DFT results

CdHgZn₂Se₄ (space group P-42m, tetragonal) by SG4 -> hole conductivity effective mass (directional harmonic mean) 0.095 m0
In₄Al₃GaO₁₂ (space group P-1, triclinic) by r²SCAN (remark: doubtful) -> hole conductivity effective mass (directional harmonic mean) 2.689 m0